Computed values

Crystal & Symmetry & Case & Theory & Remark & Result \\
\hline
lanthanum iridium fluoride (LaIrF7) & #14 & - & r²SCAN & - & mean on site force constant (La) 213 N/m; mean on site force constant (Ir) 811 N/m; mean on site force constant (F) 137 N/m \\
β-lithium sulfate & #14 & conduction-band electrons & r2SCAN + spin-orbit coupling & - & Seebeck coefficient at 900 K (doping 1e+18 per cm³) -578 μV/K; Seebeck coefficient at 900 K (doping 1e+19 per cm³) -381 μV/K; Seebeck coefficient at 900 K (doping 1e+20 per cm³) -193 μV/K \\
O1-NiO2 & P-3m1 & - & r2SCAN+U + spin-orbit coupling & The undoped crystal's own electrons and holes change the coefficient by 10 μV/K or more up to 10¹⁸ per cm³ at 900 K, and the second set's often at heavier doping and lower temperature too. Those values hang on the gap, and on giving electrons and holes the same relaxation time. HSE06 gives these bands a gap of 2.49 eV & undoped Seebeck coefficient with scattering by density of states (900 K) -690 μV/K \\
zirconium copper antimonide (Zr5CuSb3) & #193 & - & r²SCAN & - & rms displacement along one axis at 298 K (Zr) 0.070 Å; rms displacement along one axis at 298 K (Cu) 0.090 Å; rms displacement along one axis at 298 K (Sb) 0.070 Å \\
potassium zinc phosphide (KZn4P3) & #166 & mobile holes (h⁺) & r2SCAN + spin-orbit coupling & The undoped crystal's own electrons and holes change the coefficient by 10 μV/K or more up to 10¹⁸ per cm³ at 600 K and up to 10¹⁹ at 900 K, and the second set's often at heavier doping and lower temperature too. Those values, of which some even have their sign reversed, hang on the gap, and on giving electrons and holes the same relaxation time. r2SCAN usually makes a gap too narrow. HSE06 gives these bands a gap of 1.17 eV & Seebeck coefficient at 600 K (doping 1e+18 per cm³) 553 μV/K; Seebeck coefficient at 600 K (doping 1e+19 per cm³) 393 μV/K; Seebeck coefficient at 600 K (doping 1e+20 per cm³) 201 μV/K; Seebeck coefficient at 600 K (doping 1e+21 per cm³) 50 μV/K \\
otavite (cadmium carbonate) & #167 & - & r²SCAN & - & vibrational free energy (50 K) 98 meV/atom; vibrational free energy (100 K) 96 meV/atom; vibrational free energy (200 K) 86 meV/atom; vibrational free energy (298 K) 69 meV/atom; vibrational free energy (600 K) -13 meV/atom; vibrational free energy (1000 K) -172 meV/atom \\
platinum tin selenide (PtSnSe4) & #12 & - & r2SCAN+rVV10 & - & computed least direct gap 1.30 eV; computed band gap with spin-orbit coupling 0.72 eV \\
lead sesquioxide (Pb2O3) & #14 & absolute temperature 300 K & r²SCAN & - & lattice thermal conductivity (a) 1.8 W/(m K); lattice thermal conductivity (b) 2.2 W/(m K); lattice thermal conductivity (c) 2.1 W/(m K) \\
PbB4O7 & Pmn21 & - & r²SCAN & - & rms displacement at 298 K (Pb, a) 0.077 Å; rms displacement at 298 K (Pb, b) 0.095 Å; rms displacement at 298 K (Pb, c) 0.080 Å; rms displacement at 298 K (B, a) 0.059 Å; rms displacement at 298 K (B, b) 0.059 Å; rms displacement at 298 K (B, c) 0.059 Å \\
strontium niobium nitride (Sr5NbN5) & #57 & absolute temperature 300 K & r²SCAN & - & frequency below which heat is carried in 100 nm grains (50%) 57 cm-1; frequency below which heat is carried in 100 nm grains (90%) 158 cm-1 \\
bismuth zirconium oxide (BiZrO4) & #2 & - & r2SCAN + spin-orbit coupling & The undoped crystal's own electrons and holes change the coefficient by 10 μV/K or more up to 10¹⁸ per cm³ at 900 K, and the second set's often at heavier doping and lower temperature too. Those values hang on the gap, and on giving electrons and holes the same relaxation time. r2SCAN usually makes a gap too narrow. HSE06 gives these bands a gap of 2.26 eV & undoped carriers of each sign (900 K) 5.1e+16 per cm³ \\
Hf2ZrGeO8 & I-42m & - & r²SCAN & - & highest phonon frequency 800 cm-1; highest longitudinal phonon frequency at gamma 795 cm-1; mean phonon frequency 388 cm-1; Debye temperature of the mean phonon frequency 745 K; widest phonon gap 0 cm-1; zero point energy 72.2 meV/atom \\
TiAuIn intermetallic & #216 & - & r²SCAN & - & strongest Raman line 198 cm-1; strongest Raman line percent of area 84; strongest Raman line efficiency 28000 ×10⁻⁹ per cm per sr; total Raman efficiency 33000 ×10⁻⁹ per cm per sr; mean electronic permittivity 24.73 \\
BaCaMg17 intermetallic & #160 & - & r²SCAN & - & plasma energy 3.6 eV; root mean square Fermi speed 0.50 ×10⁶ m/s; coupling weighted logarithmic mean phonon energy 17 meV; coupling weighted root mean square phonon energy 20 meV; lambda times mean square phonon energy 130 meV²; phonon energy below which half of lambda lies 19 meV \\
Al5C3N & #194 & - & r²SCAN & - & vibrational free energy (50 K) 89 meV/atom; vibrational free energy (100 K) 89 meV/atom; vibrational free energy (200 K) 85 meV/atom; vibrational free energy (298 K) 75 meV/atom; vibrational free energy (600 K) 14 meV/atom; vibrational free energy (1000 K) -120 meV/atom \\
Mg5TeSe4 & #156 & - & r2SCAN+rVV10 and r2SCAN & - & strongest infrared line 268 cm-1; strongest infrared line's intensity 1598 km/mol; total infrared intensity 2824 km/mol; highest polar longitudinal frequency 337 cm-1 \\